With PBE0, we obtain for CuLaO$_{2}$ (No. 194) a computed direct band gap of 4.739 eV.